Task: estimate the r2SCAN meta-GGA result for F occupying the oxygen site in amorphous 5:1:6 In-Ga-Zn oxide (charge -1, as a fluoride ion, with two electrons trapped near it, with F bonded to Zn at 2.20 Å, In at 2.30 Å, In at 2.35 Å) (remark: a learned potential made the glass; in a larger cell the conduction band may take its electrons; the ion has left its site, so it's more like an interstitial near a neutral vacancy).
Answer: highest harmonic wavenumber of the defect with the host atoms frozen 278 cm^-1 and QTAIM charge of that F atom -0.82 e

Task: estimate the r2SCAN meta-GGA result for interstitial F in amorphous InGaZnO4 (charge -1, as a fluoride ion, with F bonded to Ga at 1.90 Å, Zn at 2.07 Å) (remark: a learned potential made the glass).
Answer: highest harmonic wavenumber of the defect with the host atoms frozen 417 cm^-1 and QTAIM charge of that F atom -0.79 e

Q: What does r2SCAN meta-GGA give for O at an interstitial site in amorphous In-Ga-Zn oxide (In:Ga:Zn = 1:4:1 at. ratio) (charge -2, as an oxide ion, with O bonded to Ga at 1.95 Å, Zn at 1.99 Å, Ga at 2.03 Å, Ga at 2.10 Å) (remark: a learned potential made the glass)?
A: The highest harmonic wavenumber of the defect with the host atoms frozen is 532 cm^-1 and the QTAIM charge of that O atom is -1.32 e.

Task: estimate the r2SCAN meta-GGA result for one added water molecule (whole or as two hydroxyls) in amorphous Ga-Zn oxide (Ga:Zn = 1:1) (charge 0, as two hydroxyls, with O bonded to Ga at 1.85 Å, Zn at 1.99 Å, Zn at 2.49 Å, and O bonded to Ga at 1.98 Å, Zn at 2.01 Å, Zn at 2.09 Å) (remark: a learned potential made the glass).
Answer: highest harmonic wavenumber of the defect with the host atoms frozen 3660 cm^-1 and avg. Bader charge per atom of that O -1.31 e

Task: estimate the r2SCAN meta-GGA result for Cl on O's site in amorphous Ga2O3 (charge +1, as a chloride ion, with Cl bonded to Ga at 2.31 Å, Ga at 2.34 Å, Ga at 2.51 Å) (remark: a learned potential made the glass).
Answer: highest harmonic wavenumber of the defect with the host atoms frozen 346 cm^-1 and QTAIM charge of that Cl atom -0.64 e